Calculated properties

At the PBEsol level, As on the P site (AsP) (6-fold site) in orthorhombic LaCo5P3 (Cmcm) (1 in 12) shows a substitution energy of 0.90 eV. According to TPSS, orthorhombic SnGe2Se2Te (Cmc21) (remark: doubtful: it includes the strain energy of another functional's geometry) has a formation energy of -0.24 eV/atom. According to r2SCAN, Mn substituting for Cu (next to 6 Ag and 6 Cu) in Ag2Cu3 (P42/m) (1 in 18) has a substitution energy of -0.07 eV. According to PBEsol, the (001) surface of stishovite (silicon(IV) oxide) (9.4 Å film) has an ionization energy of 6.72 eV. Experiment gives SiO2 (amorphous) an ionisation energy of 9.4 eV. According to TASK, orthorhombic SrCaY4O8 (Amm2) has a mean electron effective mass of 0.76 m_e. According to PBEsol, the hexagonal UIrAl (10-10) surface (P-62m) (17.7 Å film) has a net magnetic moment of 0.59 μB/atom. According to PET-OMat-S (machine-learned potential), the (010) surface of Sr2Ir2CuSi3 (Amm2) (6.3 Å film) has a surface energy of 1.16 J/m2. At the PBEsol level, the (010) surface of Nb2Te3 (C2/m) (7.3 Å film) shows a density of states within about 0.2 eV of the Fermi level of 0.470 states/eV per atom. At the PET-OMat-S (machine-learned potential) level, a neutral Cd interstitial (Cd_i) in trigonal Cd2Zn4SeTe5 (P3m1) (36-atom cell, from the pure elements) shows a formation energy of 1.83 eV. According to HISS, orthorhombic Nd2Ni2Al (Immm) has a computed band gap of 0.00 eV. At the r2SCAN level, Ba on the Rb site (BaRb) in orthorhombic CsRb2MgBr5 (Immm) (1 in 8) shows a lattice constant a of 5.289 Å, a lattice constant b of 7.979 Å, a lattice constant c of 16.08 Å, a mean distance from the doped site to its 7 nearest neighbours of 3.332 Å and a change in volume per atom of 0.999 %. According to PET-OMAD-S (machine-learned potential), a neutral B interstitial (B_i) in rhombohedral CaB2NbO6 (R-3) (40-atom cell, from the pure elements) has a formation energy of 1.70 eV.